[transition-state theory on HSE06-D3(BJ)//r2SCAN+rVV10 with a ωB97M-V cluster correction] α-cristobalite SiO2(101) surface with 4.9 single silanol groups/nm², reaction O-Si(NMe2)3* + H2O → O-Si(NMe2)2(OH)* + HNMe2 (co-reactant's ligand exchange; following O-H* + Si(NMe2)4 → O-Si(NMe2)3* + HNMe2; the grafted Si is bonded to one O of the surface), cell area 1.63 nm² (remark: r2SCAN+rVV10 missed its lab check on barriers): lg(r/s⁻¹) per vacant site for reaction from the gas phase at 100 °C and 1 Torr = -8.1, lg(r/s⁻¹) per vacant site for reaction from the gas phase at 200 °C and 1 Torr = -6.2, lg(r/s⁻¹) per vacant site for reaction from the gas phase at 300 °C and 1 Torr = -5.0, lg(r/s⁻¹) per vacant site for reaction from the gas phase at 400 °C and 1 Torr = -4.1, decadic logarithm of the unimolecular rate constant (s⁻¹) for reaction of the adsorbed complex at 100 °C = -5.5, decadic logarithm of the unimolecular rate constant (s⁻¹) for reaction of the adsorbed complex at 200 °C = -1.9
[transition-state theory on rev-vdW-DF2//r2SCAN+rVV10] Ge(111), with one F on each top Ge atom, etch step Br2(g) → Br (on a further Ge) + Br (on the site's own Ge), with the surface's Ge-Ge and Ge-Ge (the named bond) parted (the first reaction of Br2 near the Ge-Ge back bond of (*Ge)2GeF2; once the site has reacted with 1 F2), 1.25 nm² cell (remark: r2SCAN+rVV10 missed its lab check on barriers; an adsorbed atom starts beneath the surface; another bond may react more easily): lg(r/s⁻¹) per free surface site at 25 °C, starting from the gas at a pressure of 1 Torr = -6.4, lg(r/s⁻¹) per free surface site at 250 °C, starting from the gas at a pressure of 1 Torr = -2.7, lg(r/s⁻¹) per free surface site at 600 °C, starting from the gas at a pressure of 1 Torr = -0.7, common logarithm of the elementary-step rate constant in s⁻¹ at 25 °C, referenced to the adsorbed state = 0.8, common logarithm of the elementary-step rate constant in s⁻¹ at 250 °C, referenced to the adsorbed state = 5.8
[transition-state theory on rev-vdW-DF2//r2SCAN+rVV10] otherwise H-covered Si(001)-2×1 with rebonded SB steps, reaction SbH3(g) → SbH2* + H* (dissociative adsorption) at the two atoms of the upper terrace's last dimer (bare Si and bare Si), 4.73 nm² cell (remark: r2SCAN+rVV10 missed its lab check on barriers; a barrierless path may exist; a lower path may exist): log rate (base 10, s⁻¹ per free site) with the gas at 1 Torr as the initial state, at 400 °C = 3.9, log rate (base 10, s⁻¹ per free site) with the gas at 1 Torr as the initial state, at 600 °C = 3.7, log rate (base 10, s⁻¹ per free site) with the gas at 1 Torr as the initial state, at 800 °C = 3.5, log rate (base 10, s⁻¹ per free site) with the gas at 1 Torr as the initial state, at 1000 °C = 3.5, log k (base 10, s⁻¹) referenced to the adsorbed state, T = 400 °C = 11.9, log k (base 10, s⁻¹) referenced to the adsorbed state, T = 600 °C = 12.1
[transition-state theory on RPBE//r2SCAN+rVV10] (0001) surface of GaN with three quarters of the topmost gallium atoms capped by OH and the remainder by H2O, etch step *Ga + *OH + HBr(g) → *Ga-Br + H2O(g) (HBr turning OH into H2O), 1.05 nm² supercell (remark: not checked against measurements; a higher saddle may lie on the way; other bonds change too; the polar slab has an unscreened field; the products lie above the transition state; the saddle covers only a later part of the step; the saddle may be that of another motion; the surface is metastable, as it has a lower form): lg(r/s⁻¹) per free surface site at 250 °C, starting from the gas at a pressure of 1 Torr = -0.9, lg(r/s⁻¹) per free surface site at 600 °C, starting from the gas at a pressure of 1 Torr = -0.1, log10 of the barrier-crossing rate constant in s⁻¹ from the initial state, 25 °C = 5.7, log10 of the barrier-crossing rate constant in s⁻¹ from the initial state, 250 °C = 8.5